DFT results

HgMnSSe (Cm), +3% biaxial strain in the (001) plane by PET-OMat-S (machine-learned potential) (remark: doubtful) => E_strain 11.17 meV/atom, average in-plane stress (tensile positive) 2.279 GPa
Mn₂O₆TiZr (R3, No. 146), uniaxially strained by +0.5% along [11̄00] by PET-OMat-S (machine-learned potential) => E_strain 0.179 meV/atom, axial stress under uniaxial loading (tensile positive) 0.921 GPa